DFT results

Task: estimate the r²SCAN result for an O atom (bonded to 1 In, 1 Ga and 2 Zn; 3.48 Å from the defect) at an O vacancy (charge +2; the missing O was bonded to 2 Ga and 1 Zn; nearest metals Ga at 2.5 Å, Ga at 2.9 Å, Zn at 3.0 Å, Ga at 3.6 Å and In at 3.8 Å) in amorphous InGaZnO₄ with a low mass density of 4.75 g cm⁻³ (remark: not checked against measurements; a learned potential made the glass; without the cell's charged background, about 0.2 eV higher per unit of positive charge; with the core hole its sign may differ).
Answer: initial-state O 1s binding-energy shift (relative to its element's mean in the defect-free film) 0.63 eV and initial-state O 1s binding-energy shift (relative to the same atom without the defect) 0.15 eV